First-principles data

Compound & Symmetry & Theory & Polycrystalline shear wave velocity [km/s] & Debye temperature ΘD from the average sound velocity [K] \\
\hline
monoclinic La₅YBi₂Te₄ (lanthanum yttrium bismuth telluride) & #5 & DFT (r2SCAN) & 2.029 & 207.2 \\
SnSi3Se8 & C2 & DFT (PBEsol) & 1.691 & 186.4 \\
monoclinic Li₃Ag₄Au₄ intermetallic & #8 & PET-OMAD-S (machine-learned potential) & 1.694 & 225.2 \\
orthorhombic NbW₃ intermetallic & #71 & DFT (PBEsol) & 2.796 & 368.7 \\
monoclinic Li₂MgZrSe₂S₂ & #10 & DFT (r2SCAN) & 2.990 & 367.0 \\
monoclinic La₃YSn₄ intermetallic & #8 & MACE-MPA-0 (machine-learned potential) & 2.007 & 211.8 \\
triclinic BaAs₂Te₂Se₆ & #2 & DFT (PBEsol) & 1.263 & 136.7 \\
monoclinic YSc₂Hf₃CN₅ & #8 & PET-OMAD-S (machine-learned potential) & 4.180 & 601.9 \\